Calculated properties

| Compound | Space group | Case | Method | Remark | Result |
|---|---|---|---|---|---|
| Sc$_3$RuIr$_2$P$_3$ | Amm2 | As$_{\mathrm{P}}$ defect (next to 4 Ir, 2 Ru and 3 Sc), As doping level: 16.7% | GGA-PBEsol | - | density of states within about 0.4 eV of the Fermi level 0.458 states/eV per atom |
| Zr$_2$CN | P4/mmm | - | GGA-PBE | - | density of states within about 0.4 eV of the Fermi level 0.259 states/eV per atom; energy of mixing from ZrN and ZrC in the Fm-3m structure -47.86 meV/atom |
| TaNb$_2$Sb | Ama2 | - | LAK | - | density of states within about 0.4 eV of the Fermi level 0.478 states/eV per atom; energy of mixing from Nb3Sb and Ta3Sb in the Pm-3n structure 2.389 meV/atom |
| WGeSi | Amm2 | - | PW91 | - | density of states within about 0.4 eV of the Fermi level 0.199 states/eV per atom |
| Rb$_4$VS$_4$ | P$\bar{4}$3m | neutral Vac$_{\mathrm{V}}$ defect, 36 atoms per supercell | GGA-PBEsol | - | density of states within about 0.4 eV of the Fermi level 0.218 states/eV per atom; net spin moment of the cell 0.022 μB; largest spin moment on one atom 0.005 μB |
| SnPt$_3$S$_2$Se$_6$ | P3m1 | neutral V$_{\mathrm{Se}}$ defect (site 5 of 6), 36 atoms per supercell | PBE+D3(BJ) | doubtful: it relaxed to a cell whose proportions differ from the given one's by over 8% | density of states within about 0.4 eV of the Fermi level 0.238 states/eV per atom |
| ZrN | Cmcm | C$_{\mathrm{N}}$ defect, -1.5% equibiaxial strain parallel to (11$\bar{2}$0), C doping level 12.5% | GGA-PBEsol | - | density of states within about 0.4 eV of the Fermi level 0.249 states/eV per atom |
| Ta$_2$CuAl | Pmmm | neutral O$_{\mathrm{i}}$ defect, 32 atoms per supercell | GGA-PBE | - | density of states within about 0.4 eV of the Fermi level 0.495 states/eV per atom |
| ordered Hf$_{0.75}$Zr$_{0.25}$N | P4/mmm | neutral V$_{\mathrm{N}}$ defect (next to 5 Hf and 1 Zr), 32 atoms per supercell | r²SCAN | - | density of states within about 0.4 eV of the Fermi level 0.296 states/eV per atom |
| Li$_2$Sn$_5$ | P4/mbm | - | LAK | - | density of states within about 0.4 eV of the Fermi level 0.318 states/eV per atom |
| AlSb | Cmcm | neutral Sb$_{\mathrm{Al}}$ defect, 32 atoms per supercell | r²SCAN | - | density of states within about 0.4 eV of the Fermi level 0.343 states/eV per atom |
| TaW$_2$MoS$_8$ | P$\bar{6}$m2 | neutral V$_{\mathrm{S}}$ defect (site 3 of 4), 36 atoms per supercell | revTPSS | - | density of states within about 0.4 eV of the Fermi level 0.186 states/eV per atom |